{"compound": "Ag16UHfTa14O48", "space_group": "R3", "method": "r²SCANh", "magnetization M [μ_B/atom]": 0.00}
{"compound": "KMg7Zn15GaN16", "space_group": "P3m1", "method": "r²SCANh", "magnetization M [μ_B/atom]": 0.00}
{"compound": "Ni3IrN", "space_group": "Pm-3m", "method": "r²SCAN", "remark": "the magnetic order is undecided", "magnetization M [μ_B/atom]": 0.04}
{"compound": "Y7In3O2", "space_group": "I4/mmm", "method": "r²SCAN", "magnetization M [μ_B/atom]": 0.00}
{"compound": "NaLi2CaAlSiN4", "space_group": "Pc", "method": "r²SCAN", "magnetization M [μ_B/atom]": 0.00}
{"compound": "AlNbCl8", "space_group": "C2/c", "method": "r²SCAN+rVV10", "magnetization M [μ_B/atom]": 0.00}
{"compound": "HfZrSe4", "space_group": "P2/m", "method": "rev-vdW-DF2", "magnetization M [μ_B/atom]": 0.00}
{"compound": "YNiGe", "space_group": "Pnma", "method": "r²SCAN", "magnetization M [μ_B/atom]": 0.00}
{"compound": "Sc6Cu17Al7", "space_group": "Fm-3m", "method": "r²SCAN", "magnetization M [μ_B/atom]": 0.00}
{"compound": "Cu13O12(O2)", "space_group": "P-1", "method": "r²SCAN+U+rVV10", "magnetization M [μ_B/atom]": 0.00}
{"compound": "La3AsN", "space_group": "Cmcm", "method": "r²SCAN", "magnetization M [μ_B/atom]": 0.00}
{"compound": "CuAu3Al2", "space_group": "Pmc21", "method": "r²SCAN", "magnetization M [μ_B/atom]": 0.00}
{"compound": "KCu3Zr2O6", "space_group": "C2/m", "method": "HSEsol", "magnetization M [μ_B/atom]": 0.00}
{"compound": "Sc12Hf11WN24", "space_group": "P-3m1", "method": "r²SCAN", "magnetization M [μ_B/atom]": 0.00}
{"compound": "lutetium oxide hydroxide", "space_group": "I4/m", "method": "r²SCAN", "magnetization M [μ_B/atom]": 0.00}
{"compound": "Li2BaSnSe4", "space_group": "I-42m", "method": "r²SCAN", "magnetization M [μ_B/atom]": 0.00}
{"compound": "Sr3Y8PdF32", "space_group": "Cm", "method": "r²SCAN", "magnetization M [μ_B/atom]": 0.00}
{"compound": "Ni2CuSi", "space_group": "I4/mmm", "method": "r²SCAN", "magnetization M [μ_B/atom]": 0.00}
{"compound": "LaCoSb2", "space_group": "P4/nmm", "method": "r²SCAN", "magnetization M [μ_B/atom]": 0.00}
{"compound": "LiScU2O4Cl8", "space_group": "C2/m", "method": "r²SCAN+rVV10", "magnetization M [μ_B/atom]": 0.00}
{"compound": "ZnIn2As2Te", "space_group": "P3m1", "method": "r²SCAN+rVV10", "magnetization M [μ_B/atom]": 0.00}
{"compound": "Al4Ge3Sb4SiO24", "space_group": "Pmm2", "method": "r²SCAN+rVV10", "magnetization M [μ_B/atom]": 0.00}
{"compound": "diyttrium tritelluride", "space_group": "R-3m", "method": "vdW-DF3-opt2", "magnetization M [μ_B/atom]": 0.00}
{"compound": "Ca2MnO3", "space_group": "P-3m1", "method": "r²SCAN", "magnetization M [μ_B/atom]": 0.00}